Simulation summary

ZrTi3Ni4In2Sb2 [C2, monoclinic] | HSEsol (remark: doubtful: it includes the strain energy of another functional's geometry) | energy of mixing from Ti2Ni2InSb and Zr2Ni2InSb in the I-42d structure: 14.62 meV/atom